Within r2SCAN, a Sr substitutional on C in 4H-SiC in #186 (on the 2a site with 4 Si neighbours at a mean 1.89 Å) (remark: the spin is unsure) is found to have a local magnetic moment on the Sr atom in charge state -1, within its PAW sphere of 0.21 μ_B.